According to r2SCAN on HSE06 geometries, Ga on Al's site next to Zn on Al's site in wurtzite AlN (P63mc) (charge 0, spin 1/2, about Cs symmetry, nucleus: Al with 4 N at 1.89 to 1.90 Å, 2.89 Å from the atom with the most spin) has a ²⁷Al nuclear quadrupole coupling constant (NQCC) of 1.53 MHz and a net unpaired spin inside the atomic Voronoi polyhedron of -0.003 electrons.
At the DFT-HSE06 level, a pair made of a Ga-for-Al substitution and a N-for-O substitution (Ga_Al–N_O) in alpha-alumina (charge 0, spin 1/2, about C1 symmetry, nucleus: Al with 5 O at 1.84 to 2.02 Å and 1 N at 2.03 Å, 2.03 Å from the atom with the most spin) shows a ²⁷Al nuclear quadrupole coupling constant (NQCC) of -2.79 MHz, an EFG asymmetry parameter η of 0.79, a net unpaired spin inside the atomic Voronoi polyhedron of 0.011 electrons, a p-projected spin magnetization within the atom's PAW sphere of 0.003 electrons and an atomic d spin population ρ_d (PAW sphere) of 0.003 electrons.